Calculated properties

Calculations on an inhibitor layer of methanethiol (bound by MeSH → CH3S* + ½ H2) on bare Mo(110) (1.54 nm² cell) with RPBE//r2SCAN+rVV10 (remark: r2SCAN+rVV10 missed its lab check on layers' densities and losses; its electronic state is in doubt) yield a stepwise reaction energy per added molecule for a coverage increase from 5.2 to 6.5 molecules/nm² of -0.54 eV, a stepwise reaction energy per added molecule for a coverage increase from 6.5 to 7.2 molecules/nm² of 0.13 eV, a stepwise reaction energy per added molecule for a coverage increase from 7.2 to 7.8 molecules/nm² of 0.23 eV and a stepwise reaction energy per added molecule for a coverage increase from 7.8 to 8.5 molecules/nm² of 1.80 eV.
With ωB97M-V//r2SCAN+rVV10, we obtain for an inhibitor layer of 1,2-ethanedithiol (bound by ethanedithiol + OH* → C2H5S2* + H2O) on a-Al2O3 (7.2 OH/nm²) (simulation cell cross-section 1.11 nm²) (remark: r2SCAN+rVV10 missed its lab check on layers' densities and losses; one patch of a glass that a learned potential made; the slab has a lower form) a stepwise reaction energy per added molecule for a coverage increase from 0 to 0.9 molecules/nm² of -0.22 eV and a stepwise reaction energy per added molecule for a coverage increase from 0.9 to 1.8 molecules/nm² of -0.44 eV.
With BEEF-vdW on rev-vdW-DF2 geometries, we obtain for an ordered monolayer of the sulfonic acid C4H10O3S (R-SO3H → RSO3* + H*, R = butyl, H* on a surface anion) on clean monoclinic WO3(001) (remark: not checked against measurements; a small difference, which magnifies errors; at one density or more, protons moved, so the layer isn't quite the equation's product) an energy change per molecule added on taking the packing density from 1.84 to 3.69 per nm² (negative if energy is released) of -0.9 eV.
With ωB97M-V//r2SCAN+rVV10, we obtain for an inhibitor layer of diethyl disulfide (bound by Et2S2 → Et2S2*) on amorphous HfO2 with 6.7 OH per nm² (1.19 nm² cell) (remark: r2SCAN+rVV10 missed its lab check on layers' densities and losses; one more molecule would fit; one patch of a glass that a learned potential made; this layer may not form) a stepwise reaction energy per added molecule for a coverage increase from 0 to 0.8 molecules/nm² of -1.33 eV and a stepwise reaction energy per added molecule for a coverage increase from 0.8 to 1.7 molecules/nm² of -0.69 eV.
Calculations on an inhibitor layer of 1,2-ethanedithiol (bound by ethanedithiol → C2H5S2* + ½ H2) on bare Cu(111) (1.48 nm² cell) with RPBE//r2SCAN+rVV10 (remark: r2SCAN+rVV10 missed its lab check on layers' densities and losses) yield a stepwise reaction energy per added molecule for a coverage increase from 4 to 4.7 molecules/nm² of -1.13 eV, a stepwise reaction energy per added molecule for a coverage increase from 4.7 to 5.4 molecules/nm² of 0.05 eV, a stepwise reaction energy per added molecule for a coverage increase from 5.4 to 6.1 molecules/nm² of -0.01 eV and a stepwise reaction energy per added molecule for a coverage increase from 6.1 to 6.7 molecules/nm² of 3.83 eV.
With RPBE//r2SCAN+rVV10, we obtain for an inhibitor layer of butylsilane (bound by SiH3(nBu) → SiC4H10* + H2) on bare ruthenium(0001) (simulation cell cross-section 1.57 nm²) (remark: r2SCAN+rVV10 missed its lab check on layers' densities and losses; some protons have moved) a stepwise reaction energy per added molecule for a coverage increase from 5.1 to 5.7 molecules/nm² of 1.33 eV and a stepwise reaction energy per added molecule for a coverage increase from 5.7 to 6.3 molecules/nm² of 1.28 eV.
Calculations on an inhibitor layer of pyrrole (bound by pyrrole → C4H4N* + ½ H2) on pristine (100) surface of TiN (simulation cell cross-section 1.78 nm²) with r2SCAN+rVV10 (remark: this method missed its lab check on layers' densities and losses) yield a stepwise reaction energy per added molecule for a coverage increase from 0 to 0.6 molecules/nm² of -1.28 eV, a stepwise reaction energy per added molecule for a coverage increase from 0.6 to 1.1 molecules/nm² of -1.31 eV, a stepwise reaction energy per added molecule for a coverage increase from 1.1 to 1.7 molecules/nm² of -1.22 eV, a stepwise reaction energy per added molecule for a coverage increase from 1.7 to 2.2 molecules/nm² of -1.27 eV, a stepwise reaction energy per added molecule for a coverage increase from 2.2 to 3.4 molecules/nm² of -1.11 eV and a stepwise reaction energy per added molecule for a coverage increase from 3.4 to 3.9 molecules/nm² of -0.70 eV.
With r2SCAN+rVV10, we obtain for an inhibitor layer of trimethoxy(propyl)silane (bound by Si(nPr)(OMe)3 → SiC5H13O2* + CH2O* + ½ H2) on bare W(110) (1.48 nm² cell) (remark: this method missed its lab check on layers' densities and losses) a stepwise reaction energy per added molecule for a coverage increase from 0 to 0.7 molecules/nm² of -2.94 eV, a stepwise reaction energy per added molecule for a coverage increase from 0.7 to 1.3 molecules/nm² of -2.78 eV and a stepwise reaction energy per added molecule for a coverage increase from 1.3 to 2 molecules/nm² of -1.34 eV.